We ran PBE+D3(BJ) on Mo2 Re2 S5 Se3 (space group #8) and found that its minimum first-shell coordination distance d_min of Se is 2.505 angstrom and its longest Se bond length in the first coordination shell is 2.541 angstrom.
When Pt1 Si1 W1 (space group #62) is calculated with r²SCAN+D3(BJ)-ATM+SOC (remark: doubtful: it includes the strain energy of another functional's geometry), the enthalpy of formation is -0.3 eV per atom.
When La2NiO4 (phase not stated) is measured, the ordered moment is 1.68 μB (for Ni, neutron diffraction). We ran GGA-PBEsol on K2NiF4-type La2NiO4 and found that its DOS within ~0.2 eV of EF is 0.258 states/eV per atom, its spin polarization near EF is -57.31 % and its maximum site-projected spin moment is 0.366 Bohr magnetons.
We ran revPBE+D3(BJ) on AgSbOTe (space group P3m1) (at 6 GPa) and found that its computed band gap is 0.0 eV.
When Ag2 F6 K1 V1 (space group #225) is calculated with RPBE, the DOS within ~0.2 eV of EF is 0.807 states/eV per atom, the spin polarization near EF is 91.33 % and the maximum site-projected spin moment is 1.496 Bohr magnetons.
We ran SCAN on C1 Ge3 Si6 Sn2 (space group #8) (ε_biax = -2.25% in the (001) plane) and found that its computed band gap is 0.0 eV.
When Br1 Mn2 P1 (space group #8) is calculated with GGA-PBE, the mean atomic volume is 20 Å³ per atom.
We ran PBE+D3(BJ) on Cd1 In2 Se4 (space group #39) (remark: doubtful: it includes the strain energy of another functional's geometry) and found that its relative energy E_rel (reference: I-42m ordering) is 11.46 meV atom⁻¹.